HSE06 predicts that monoclinic CsSnI2Cl (Cm) has a calculated direct gap Eg^dir of 1.04 eV.